| formula | system | functional | remark | log10 of the rate constant in cm³ molecule⁻¹ s⁻¹ (100 °C, high-pressure limit) | log10 of the rate constant in cm³ molecule⁻¹ s⁻¹ (200 °C, high-pressure limit) | log10 of the rate constant in cm³ molecule⁻¹ s⁻¹ (300 °C, high-pressure limit) | log10 of the rate constant in cm³ molecule⁻¹ s⁻¹ (400 °C, high-pressure limit) |
|---|---|---|---|---|---|---|---|
| gas-phase protolysis Ti(N(CH3)2)3Cp + HCOOH → Ti(N(CH3)2)2(HCOO)Cp + HN(CH3)2 | - | transition-state theory with Eckart tunneling on PW6B95-D3(BJ)//ωB97X-D3(BJ) | the same calculation in ωB97M-V missed its lab check on rates; a lower saddle may exist; overstated, as the saddle lies below the reactants | -10.0 | -11.2 | -12.1 | -12.7 |
| protonolysis reaction Al(C2H5)2(CH3O)(g) + CH3OH(g) → Al(C2H5)(CH3O)2(g) + C2H6(g) | - | transition-state theory with Eckart tunneling on CCSD(T)//ωB97X-D3(BJ) | the same calculation in ωB97M-V missed its lab check on rates; overstated, as the saddle lies below the reactants | -13.0 | -13.4 | -13.6 | -13.7 |
| gas-phase protolysis MoO2(acac)2 + HCOOH → MoO2(HCOO)(acac) + Hacac | Hacac: acetylacetone (enol), acac: acetylacetonate | transition-state theory with Eckart tunneling on PW6B95-D3(BJ)//ωB97X-D3(BJ) | the same calculation in ωB97M-V missed its lab check on rates; overstated, as the saddle lies below the reactants | -14.7 | -14.7 | -14.8 | -14.7 |
| the gas-phase silylation MoO2I2 + Si2Cl6 → MoO2(SiCl3)I + SiCl3I | - | transition-state theory with Eckart tunneling on PBE0-D3(BJ)//ωB97X-D3(BJ) | not checked against measurements; a lower saddle may exist | -47.5 | -40.9 | -36.6 | -33.5 |